{"formula": "thermal ALD of RhSi on Si-terminated MnP-type RhSi(011) (axes b < a < c) from Rh(acac)(CO)2, then Si2H6", "case": "doses: 10 Pa for 2 s then 100 Pa for 10 s, with 5 s purges, acac: acetylacetonate", "xc": "a mean-field microkinetic model on optB88-vdW//rev-vdW-DF2 (worse than guessing on published processes)", "remark": "this model missed its lab check; growth from the precursor alone may be false; the precursor already loosens a ligand as it lands; the model has no sink for the precursor's carbon, so any that stays limits growth; no growth of RhSi, with solid SiO2 favoured; that may be false, as this functional puts deposition too far uphill", "net Rh GPC at 200 °C [atoms/nm²]": 0.00, "net Si GPC at 200 °C [atoms/nm²]": 0.00, "net Rh GPC at 300 °C [atoms/nm²]": 0.00, "net Si GPC at 300 °C [atoms/nm²]": 0.00, "net Rh GPC at 400 °C [atoms/nm²]": 0.00, "net Si GPC at 400 °C [atoms/nm²]": 0.00}
{"formula": "thermal ALD growth of Rh on the (111) facet of rhodium by successive exposures to (cycloocta-1,5-diene)(ethylcyclopentadienyl)rhodium, O₂ and H₂", "case": "doses: 10 Pa for 2 s then 100 Pa for 10 s then 100 Pa for 10 s, with 5 s purges, cod: 1,5-cyclooctadiene", "xc": "a mean-field microkinetic model on RPBE//rev-vdW-DF2 (worse than guessing on published processes)", "remark": "this model missed its lab check; the model has no sink for the precursor's carbon, so any that stays limits growth; etching; that may be false, as this functional puts deposition too far uphill; the outcome rests on a by-product's vapour pressure, which is very unsure; etching may be this functional's error", "net Rh GPC at 400 °C [atoms/nm²]": -1.5}